## adsorbate-free Ru(0001), surface Ru atom (bonded to H and 9 Ru; level with the adsorbate-free surface's top heavy atom) beside intact adsorbed Ti(OiPr)4, 0.63 nm⁻² coverage
PBEsol ΔSCF on r2SCAN+rVV10 geometries results
remark: its lab check passed, but had no case like this
Ru 3d5/2 binding energy (referenced to the Fermi level, calibrated to one measured line): 279.66 eV
Ru 3d5/2 binding energy shift relative to the substrate peak: -0.33 eV